Relaxed structures from a DFT study of these cases:
- solid Zn(C17H32N3)2 (C17H32N3 has SMILES CCN(CC)C(=NC1CCCCC1)[N-]C1CCCCC1); molecular crystal
- gaseous Zn(C17H32N3)2 (C17H32N3 has SMILES CCN(CC)C(=NC1CCCCC1)[N-]C1CCCCC1)

They can include metastable forms, forms that only their symmetry keeps from distorting, and reference structures, such as a clean host or a free molecule. Many lattices were held, and may come from another functional.

The crystal (Zn(C17H32N3)2), relaxed in rev-vdW-DF2 with the lattice free:
{"group": "P2_1/c", "cell": {"a": 10.525, "b": 9.88, "c": 33.58, "beta": 99.01}, "sites": [["C", "4e", 0.0219, 0.2252, 0.6263], ["C", "4e", 0.0396, 0.0162, 0.3809], ["C", "4e", 0.0405, 0.5901, 0.207], ["C", "4e", 0.0532, 0.1397, 0.9533], ["C", "4e", 0.068, 0.6763, 0.679], ["C", "4e", 0.0732, 0.6713, 0.1708], ["C", "4e", 0.1075, 0.2098, 0.1623], ["C", "4e", 0.1151, 0.1626, 0.9972], ["C", "4e", 0.1166, 0.7172, 0.754], ["C", "4e", 0.1175, 0.0221, 0.9343], ["C", "4e", 0.1247, 0.6302, 0.2467], ["C", "4e", 0.1409, 0.5628, 0.9684], ["C", "4e", 0.1534, 0.6371, 0.7185], ["C", "4e", 0.1874, 0.047, 0.6198], ["C", "4e", 0.1944, 0.6535, 0.0043], ["C", "4e", 0.2079, 0.5904, 0.9316], ["C", "4e", 0.247, 0.1281, 0.5887], ["C", "4e", 0.2604, 0.183, 0.0001], ["C", "4e", 0.2649, 0.0373, 0.938], ["C", "4e", 0.3228, 0.062, 0.9824], ["C", "4e", 0.3297, 0.5342, 0.5993], ["C", "4e", 0.3324, 0.2456, 0.2779], ["C", "4e", 0.3405, 0.638, 0.0155], ["C", "4e", 0.3529, 0.1212, 0.8794], ["C", "4e", 0.3537, 0.5728, 0.9433], ["C", "4e", 0.4042, 0.2481, 0.3215], ["C", "4e", 0.4072, 0.7141, 0.3441], ["C", "4e", 0.4082, 0.6632, 0.979], ["C", "4e", 0.4159, 0.1897, 0.2483], ["C", "4e", 0.4316, 0.5626, 0.3394], ["C", "4e", 0.4582, 0.1066, 0.3338], ["C", "4e", 0.4598, 0.5499, 0.1961], ["C", "4e", 0.4601, 0.0156, 0.0902], ["C", "4e", 0.4658, 0.0483, 0.261], ["H", "4e", 0.0165, 0.6909, 0.7574], ["H", "4e", 0.027, 0.215, 0.0988], ["H", "4e", 0.0334, 0.1485, 0.8197], ["H", "4e", 0.0361, 0.5773, 0.9601], ["H", "4e", 0.0497, 0.019, 0.7011], ["H", "4e", 0.0508, 0.6197, 0.5486], ["H", "4e", 0.0601, 0.2333, 0.9358], ["H", "4e", 0.062, 0.1086, 0.2909], ["H", "4e", 0.0705, 0.2497, 0.5099], ["H", "4e", 0.0743, 0.1057, 0.1663], ["H", "4e", 0.0764, 0.0116, 0.9021], ["H", "4e", 0.0786, 0.7283, 0.8683], ["H", "4e", 0.0957, 0.5726, 0.2721], ["H", "4e", 0.0965, 0.6216, 0.653], ["H", "4e", 0.0969, 0.0736, 0.0156], ["H", "4e", 0.0971, 0.5733, 0.4494], ["H", "4e", 0.1032, 0.2338, 0.6903], ["H", "4e", 0.1459, 0.6307, 0.0304], ["H", "4e", 0.1469, 0.5273, 0.724], ["H", "4e", 0.1559, 0.045, 0.4769], ["H", "4e", 0.1716, 0.7395, 0.4963], ["H", "4e", 0.1743, 0.6474, 0.1677], ["H", "4e", 0.1777, 0.6878, 0.7825], ["H", "4e", 0.1887, 0.5612, 0.112], ["H", "4e", 0.1909, 0.6986, 0.9233], ["H", "4e", 0.1947, 0.1111, 0.5581], ["H", "4e", 0.2089, 0.2041, 0.1579], ["H", "4e", 0.2261, 0.6022, 0.2456], ["H", "4e", 0.2458, 0.0594, 0.6499], ["H", "4e", 0.2461, 0.181, 0.2774], ["H", "4e", 0.2472, 0.2377, 0.5947], ["H", "4e", 0.253, 0.5108, 0.5739], ["H", "4e", 0.2553, 0.6581, 0.7159], ["H", "4e", 0.2793, 0.2252, 0.4831], ["H", "4e", 0.2968, 0.1517, 0.7691], ["H", "4e", 0.3033, 0.0139, 0.1265], ["H", "4e", 0.3034, 0.5593, 0.428], ["H", "4e", 0.3056, 0.1996, 0.0315], ["H", "4e", 0.3083, 0.5301, 0.5001], ["H", "4e", 0.3172, 0.7314, 0.3563], ["H", "4e", 0.3312, 0.6448, 0.6041], ["H", "4e", 0.3476, 0.096, 0.5892], ["H", "4e", 0.3535, 0.519, 0.3175], ["H", "4e", 0.3608, 0.1879, 0.2175], ["H", "4e", 0.3628, 0.5341, 0.0268], ["H", "4e", 0.3725, 0.6129, 0.1955], ["H", "4e", 0.3734, 0.0351, 0.4511], ["H", "4e", 0.3757, 0.0383, 0.3356], ["H", "4e", 0.3784, 0.7072, 0.0405], ["H", "4e", 0.3831, 0.5217, 0.7597], ["H", "4e", 0.396, 0.7293, 0.4698], ["H", "4e", 0.3993, 0.7352, 0.8146], ["H", "4e", 0.4005, 0.5943, 0.9168], ["H", "4e", 0.4264, 0.0533, 0.6871], ["H", "4e", 0.4275, 0.0779, 0.9851], ["H", "4e", 0.4557, 0.1251, 0.0834], ["H", "4e", 0.4729, 0.5086, 0.2601], ["H", "4e", 0.478, 0.0483, 0.1732], ["H", "4e", 0.4822, 0.5359, 0.5631], ["H", "4e", 0.486, 0.7364, 0.8644], ["H", "4e", 0.4861, 0.6123, 0.1354], ["H", "4e", 0.4873, 0.1818, 0.8228], ["H", "4e", 0.4873, 0.1466, 0.5128], ["H", "4e", 0.4988, 0.2419, 0.7474], ["N", "4e", 0.0151, 0.1423, 0.3663], ["N", "4e", 0.0532, 0.0831, 0.6205], ["N", "4e", 0.1641, 0.5014, 0.8974], ["N", "4e", 0.2974, 0.1467, 0.9121], ["N", "4e", 0.3185, 0.2092, 0.8491], ["N", "4e", 0.4345, 0.0119, 0.877], ["Zn", "4e", 0.2037, 0.1918, 0.3827]]}

A free molecule (34 C, 64 H, 6 N and 1 Zn atoms), relaxed in rev-vdW-DF2:
105
pbc="F F F"
H 1.562 -4.265 -4.354
H 0.346 -3.429 -5.342
H -0.042 -3.906 -3.666
H 3.812 -3.236 -4.02
H 4.788 -3.696 -2.61
H 4.419 -1.977 -2.914
H -3.122 4.225 1.97
H -2.464 5.328 3.211
H -3.599 4.046 3.679
H -3.536 0.61 5.529
H -2.681 2.166 5.547
H -1.769 0.658 5.27
H 2.026 -1.774 -4.521
H 0.41 -1.437 -3.869
H 2.397 -4.182 -2.142
H 3.021 -2.935 -1.044
H -0.736 3.677 2.578
H -1.209 3.437 4.267
H -3.023 0.283 3.115
H -3.922 1.79 3.365
H -1.973 -4.237 2.132
H -1.595 -5.958 1.934
H 2.984 3.772 -2.09
H 3.516 4.035 -3.761
H 4.572 1.339 0.933
H 4.476 1.7 2.665
H -4.513 0.116 -2.551
H -6.062 0.9 -2.193
H -2.461 -4.942 -0.204
H -0.805 -5.544 -0.394
H 0.822 -5.432 1.672
H 0.222 -4.749 3.19
H 4.742 2.112 -2.69
H 3.795 1.579 -4.088
H 1.534 2.8 -4.622
H 1.007 4.12 -3.567
H 3.683 -0.62 2.262
H 2.532 -0.062 1.052
H 2.412 2.546 0.544
H 3.575 3.613 1.351
H -4.915 2.587 -0.766
H -4.193 2.58 -2.384
H -5.707 -1.139 -0.761
H -5.83 0.33 0.219
H -1.025 -3.262 -1.417
H -1.599 -2.61 0.132
H 0.002 -2.493 2.125
H 1.663 -3.091 1.947
H 3.472 0.003 -2.168
H 2.938 1.341 -1.136
H 0.701 2.528 -1.665
H -0.246 1.99 -3.063
H 1.35 -0.462 3.198
H 2.496 0.587 4.06
H 1.321 3.784 2.404
H 2.498 3.125 3.558
H -2.418 2.623 -0.589
H -2.305 1.148 -1.568
H -3.921 -1.083 1.017
H -3.209 -1.066 -0.607
H 1.147 -3.859 -0.354
H 1.53 0.386 -3.677
H 0.467 1.817 3.752
H -3.665 1.392 1.156
N 1.716 -2.186 -2.456
N -1.859 1.971 2.867
N 0.901 -1.745 -0.231
N 0.759 -0.095 -1.749
N 0.183 1.414 1.707
N -1.747 0.516 0.964
C 0.753 -3.52 -4.323
C 4.013 -2.999 -2.964
C -2.76 4.287 3.009
C -2.717 1.179 5.061
C 1.243 -2.154 -3.838
C 2.763 -3.137 -2.094
C -1.565 3.356 3.221
C -2.953 1.289 3.554
C -1.285 -4.944 1.63
C 2.982 3.328 -3.104
C 3.864 1.494 1.765
C -5.066 0.679 -1.775
C -1.418 -4.773 0.114
C 0.148 -4.662 2.093
C 3.711 1.981 -3.06
C 1.534 3.151 -3.572
C 3.03 0.229 1.994
C 2.966 2.703 1.487
C -4.313 1.977 -1.468
C -5.194 -0.193 -0.521
C -0.949 -3.382 -0.321
C 0.619 -3.276 1.641
C 2.957 0.979 -2.181
C 0.785 2.141 -2.7
C 1.981 0.437 3.092
C 1.955 2.908 2.618
C -2.946 1.686 -0.842
C -3.823 -0.476 0.1
C 0.496 -3.1 0.125
C 1.502 0.788 -2.642
C 1.075 1.662 2.839
C -3.066 0.816 0.421
C 1.138 -1.365 -1.498
C -1.15 1.324 1.861
Zn 0.043 0.084 0.135

A free molecule (34 C, 64 H, 6 N and 1 Zn atoms), relaxed in rev-vdW-DF2:
105
pbc="F F F"
H -2.713 4.758 3.231
H -3.536 5.221 1.728
H -1.766 4.998 1.741
H -3.464 2.696 4.464
H -2.34 1.876 5.567
H -3.105 0.965 4.236
H 3.692 -1.062 -1.666
H 4.937 -1.833 -2.685
H 4.106 -2.78 -1.416
H -0.021 -5.119 -4.261
H 1.252 -4.053 -4.9
H -0.312 -3.361 -4.398
H -3.898 2.798 2.145
H -2.962 3.056 0.659
H -1.041 3.246 3.934
H -0.698 1.515 3.747
H 2.841 -1.651 -3.998
H 3.182 -3.349 -3.668
H 0.129 -3.99 -2.023
H 1.676 -4.738 -2.475
H -4.393 -2.7 -0.537
H -6.064 -2.347 -0.06
H 3.83 3.493 0.218
H 4.357 4.532 1.554
H 0.855 4.05 -2.536
H 0.83 3.436 -4.198
H 0.692 -3.722 3.625
H 1.686 -5.19 3.62
H -4.54 -2.504 1.94
H -5.256 -0.89 1.793
H -5.747 0.059 -0.61
H -5.341 -0.936 -2.017
H 2.174 5.321 0.573
H 1.993 4.857 2.273
H 3.473 2.903 3.215
H 4.609 2.092 2.125
H -1.297 2.832 -3.064
H -0.423 2.083 -1.732
H 2.234 2.087 -1.814
H 3.033 2.941 -3.146
H 3.102 -4.264 1.795
H 3.067 -3.133 3.157
H -0.453 -5.518 2.334
H 0.966 -5.706 1.292
H -2.802 -0.71 2.284
H -2.431 -1.693 0.852
H -2.902 -0.749 -1.484
H -3.615 0.868 -1.642
H 0.115 3.912 0.907
H 1.277 3.101 -0.157
H 2.714 1.173 0.777
H 2.53 0.707 2.478
H -1.223 0.326 -3.291
H -0.45 1.149 -4.663
H 3.09 0.472 -3.496
H 2.136 1.26 -4.77
H 2.75 -1.933 0.96
H 1.327 -1.748 2.002
H -0.768 -4.294 0.157
H -0.767 -3.168 1.525
H -3.821 1.027 0.824
H 0.935 2.562 2.833
H 0.919 -0.72 -4.051
H 1.634 -3.756 -0.281
N -1.829 2.288 2.204
N 1.598 -2.624 -2.554
N -1.768 0.828 0.289
N 0.159 1.208 1.381
N 0.996 -0.361 -1.982
N 0.493 -1.992 -0.515
C -2.717 4.613 2.141
C -2.67 1.936 4.519
C 3.973 -1.995 -2.178
C 0.443 -4.126 -4.157
C -2.921 3.147 1.755
C -1.479 2.278 3.621
C 2.899 -2.399 -3.187
C 0.966 -3.927 -2.733
C -5.047 -1.923 -0.098
C 3.585 3.805 1.251
C 0.861 3.123 -3.136
C 1.293 -4.386 2.975
C -4.55 -1.595 1.314
C -5.018 -0.68 -0.994
C 2.2 4.458 1.261
C 3.619 2.577 2.167
C -0.375 2.277 -2.818
C 2.149 2.332 -2.889
C 2.443 -3.58 2.364
C 0.39 -4.968 1.884
C -3.154 -0.967 1.269
C -3.624 -0.046 -1.023
C 1.115 3.446 0.88
C 2.525 1.573 1.793
C -0.357 0.947 -3.579
C 2.157 1.027 -3.688
C 1.917 -2.488 1.427
C -0.131 -3.87 0.953
C -3.119 0.29 0.383
C 1.133 2.212 1.798
C 0.94 0.14 -3.354
C 1.012 -3.064 0.323
C -1.164 1.459 1.311
C 1.044 -1.675 -1.702
Zn 0.016 -0.05 -0.202
